Calculated properties

CaZn3Ge2 in C2/m, (100) surface, 7.2 Å thick by DFT (PBEsol) → calculated band gap 0.00 eV
Zr6ZnSb2 in P31m, neutral v_Zr (11-fold site), 27-atom supercell, elemental reference states by hybrid DFT (HSE06) (remark: doubtful: it includes the strain energy of another functional's geometry) → defect formation energy 3.50 eV